Computed values

r2SCAN+rVV10 predicts that In-substituted polar orthorhombic ZrO2 with In on 6.25% of cation sites and 1.56% of the O sites vacant to compensate it (+2% biaxial strain relative to the polar phase's (001) plane, lowest-energy orientation for this phase, one Zr30In2O63 SQS cell) (remark: not checked against measurements) has a shortest pseudocubic lattice parameter of 5.010 Å, an intermediate axis length of the pseudocubic unit cell of 5.170 Å and a longest edge of the pseudocubic cell of 5.375 Å.
PBEsol on HSE06 geometries gives a Zr–Zr defect pair (ZrAl–ZrAl) in wurtzite AlN [P63mc] (charge +1, spin 1/2, about Cs symmetry, nucleus: Al with 4 N at 1.86 to 1.90 Å, 3.15 Å from the atom with the most spin, mean of 2 alike) (remark: the isotropic part lacks core polarization) a ²⁷Al isotropic hyperfine coupling constant of 15.5 MHz and a ²⁷Al anisotropic hyperfine constant b (A∥ = a + 2b) of 0.71 MHz.
optB88-vdW//rev-vdW-DF2 predicts that Al(CH3)3* → Al(CH3)2* + CH3* on I-precovered (5.2 nm⁻²) Al/Sc-terminated Al3Sc(111) (A = 1.16 nm²) (remark: the same calculation in rev-vdW-DF2 missed its lab check on clean surfaces' barriers; the layer rearranges into a higher form than its reference, and a lower one may exist; it binds differently on the clean surface) has a change in transition-state energy from the clean surface, with both energies relative to the gas of 0.75 eV.
r2SCAN meta-GGA gives a Zn atom (bonded to 4 O; 3.64 Å from the defect) at an O vacancy holding one H (charge -1; as H on metal; the missing O was bonded to 1 In and 3 Zn; nearest metals Zn at 1.7 Å, Zn at 1.9 Å, In at 2.1 Å, Zn at 2.6 Å and Zn at 2.9 Å) in amorphous indium zinc oxide with an atomic In:Zn ratio of 1:5 (remark: not checked against measurements; a learned potential made the glass; it may ionize in a larger cell; metals trap two of the electrons, and in HSE06 such forms are almost never as stable as charge +1; without the cell's charged background, about 0.2 eV higher per unit of positive charge; with the core hole its sign may differ) an initial-state chemical shift of the Zn 1s binding energy from its mean in the defect-free film of 0.07 eV and a ΔE_B(Zn 1s, initial state) with respect to the same site in the defect-free cell of -0.07 eV.